DFT results

With TPSS, we obtain for Sr4Ir4AlGaSi2 (space group I4mm) (remark: doubtful: it includes the strain energy of another functional's geometry) a mixing enthalpy with respect to P4mm Sr₂Ir₂GaSi and P4mm Sr₂Ir₂AlSi of -0.440 meV/atom.